Nd3AgSiS7 (P6_3, no. 173)
functional: DFT (r2SCAN)
average on-site harmonic force constant for silver: 108 N/m
average on-site harmonic force constant for neodymium: 111 N/m
average on-site harmonic force constant for silicon: 304 N/m
average on-site harmonic force constant for sulfur: 130 N/m

triclinic AlGaMgSe<sub>2</sub>Te<sub>2</sub> (P1), conduction electrons
functional: r2SCAN + SOC
thermopower at 900 K for a doping level of 1e+18 cm⁻³: -607 μV/K
thermopower at 900 K for a doping level of 1e+19 cm⁻³: -412 μV/K
thermopower at 900 K for a doping level of 1e+20 cm⁻³: -234 μV/K
thermopower at 900 K for a doping level of 1e+21 cm⁻³: -101 μV/K

cubic F<sub>6</sub>Hg<sub>2</sub>OZn<sub>2</sub> (Fd-3m), 300 K
functional: DFT (r2SCAN)
third- to second-order force ratio F<sub>3</sub>/F<sub>2</sub> in percent at classical thermal displacements: 21
percent of heat-carrying phonon scattering due to four-phonon processes: 12
off-diagonal contribution to lattice thermal conductivity in percent: 28

orthorhombic As<sub>2</sub>Si (Pbam), conduction electrons
functional: HSE06 + SOC
thermopower at 600 K for a doping level of 1e+18 cm⁻³: -596 μV/K
thermopower at 600 K for a doping level of 1e+19 cm⁻³: -401 μV/K
thermopower at 600 K for a doping level of 1e+20 cm⁻³: -225 μV/K
thermopower at 600 K for a doping level of 1e+21 cm⁻³: -104 μV/K

FeSb2O6 (P42/mnm)
functional: DFT (PBEsol)
ρ<sub>a</sub>(300 K): 37 uOhm cm
resistivity parallel to c at room temperature: 43 uOhm cm

4H-Ge
functional: DFT (r2SCAN)
frequency of the highest phonon mode: 296 cm-1
average phonon wavenumber: 191 cm-1
first-moment Debye temperature: 366 K
widest gap in the phonon density of states: 0 cm-1
vibrational zero-point energy: 35.4 meV per atom
gravimetric heat capacity at constant volume (298 K): 0.317 J/g·K
experiment: Ge (diamond, Fd-3m): Debye temperature = 370 K (0 K)

monoclinic InKO (C2/m), inner-shell 1s electrons of O atoms, reference: IrO2, in space group 136
functional: DFT (r2SCAN)
E<sub>B</sub> referred to the valence-band maximum (VBM): 529.32 eV
core-level shift: -0.68 eV
initial-state BE shift: -1.45 eV
final-state screening contribution to the chemical shift: 0.77 eV

hexagonal As<sub>2</sub>O<sub>6</sub>Sr (P6<sub>3</sub>/mcm), 600 K
functional: DFT (r2SCAN)
a-axis phonon thermal conductivity κ<sub>ph</sub>: 9.0 W/m-K
phonon thermal conductivity along b: 9.0 W/m-K
LTC along the c-axis: 3.9 W/m-K

cubic H<sub>3</sub>NaNi (Pm-3m), 600 K
functional: DFT (r2SCAN)
phonon frequency at 50% of cumulative κ<sub>lat</sub> (grain size 100 nm): 160 cm-1
phonon frequency at 90% of cumulative κ<sub>lat</sub> (grain size 100 nm): 247 cm-1

monoclinic EuF<sub>7</sub>Sn (P2<sub>1</sub>)
functional: DFT (r2SCAN)
vibrational contribution to the free energy at 50 K: 49 meV per atom
vibrational contribution to the free energy at 100 K: 46 meV per atom
vibrational contribution to the free energy at 200 K: 32 meV per atom
vibrational contribution to the free energy at 298 K: 8 meV per atom
vibrational contribution to the free energy at 600 K: -102 meV per atom
vibrational contribution to the free energy at 1000 K: -307 meV per atom

orthorhombic O<sub>24</sub>VZr<sub>11</sub> (Pmm2)
functional: r2SCAN+U and HSE06
stiffness coefficient c<sub>44</sub>: 22.6 GPa
stiffness coefficient c<sub>55</sub>: 14.9 GPa
stiffness coefficient c<sub>66</sub>: 151 GPa

monoclinic NiPd<sub>3</sub>Si<sub>4</sub> (P2<sub>1</sub>/m)
functional: DFT (r2SCAN)
frequency of the highest phonon mode: 412 cm-1
average phonon wavenumber: 219 cm-1
first-moment Debye temperature: 420 K
widest gap in the phonon density of states: 0 cm-1
vibrational zero-point energy: 40.7 meV per atom
gravimetric heat capacity at constant volume (298 K): 0.366 J/g·K